Calculated properties

Formula, Symmetry, Case, Method, Result
Ag3Cu3N2, P-4m2, "+1.5% strain along [110], no Poisson relaxation", DFT-LDA, hole mass (harmonic mean over directions) 0.272 m_e
normal spinel Mg2TiO4, Fd-3m, -, hybrid DFT (HSE06), computed smallest direct gap 6.340 eV
Sn2GeSi5, Pm, -, B3PW91, computed band gap 1.01 eV
diamond (C), -, +2% (001) biaxial strain, DFT (PBEsol), "energy relative to the unstrained cell 15.56 meV/atom; mean in-plane stress, positive in tension 21.79 GPa"